DFT results

Compound & Case & Functional & Remark & Bader charge of the attacked Zn [e] & Bader charge of the leaving O [e] & Bader charge of the molecule's attacking H [e] & Bader charge of the transferred H [e] \\
\hline
amorphous Zn2SiO4 & reaction Zn-O + H2 → Zn-H + H-O of one molecule with one Zn-O bond, at one 3.36 Å bond picked for a low transition state, with the attacked Zn bonded to 3 O, and the leaving O to 1 Si and 2 Zn at angles of 65°, 113° and 139° to the bond, in the product & r2SCAN+rVV10 & a learned potential made the glass; other bonds change too; reducing the cations instead may be far more favourable; the attacked bond doesn't fully break & 1.22 & -1.49 & -0.40 & 0.69 \\